Formula; Space group; Functional; Shear modulus [GPa]; Young's modulus [GPa]
VTaC2; R-3m; r²SCAN; 223; 533